{"formula": "amorphous InGaZnO4 of low density (4.75 g/cm³)", "case": "O atom (of those within 4 Å) whose 1s level changes most at interstitial H (charge -1)", "xc": "LAK ΔSCF on r2SCAN geometries", "remark": "not checked against measurements; a learned potential made the glass; without the cell's charged background, about 0.2 eV higher per unit of positive charge; some sites aren't minima in HSE06; some sites include a lasting rearrangement of the glass; most sites probably have a lower form", "core-level O 1s binding-energy shift (relative to its element's mean in the defect-free film, mean over the 3 sites where it's bonded to 2 In, 1 Ga and 1 Zn) [eV]": 0.00, "core-level O 1s binding-energy shift (relative to its element's mean in the defect-free film, mean over the 4 sites where it's bonded to 2 In and 1 Zn) [eV]": -0.79, "core-level O 1s binding-energy shift (relative to its element's mean in the defect-free film, mean over the 7 sites where it's bonded to 1 In, 1 Ga and 1 Zn) [eV]": -0.71}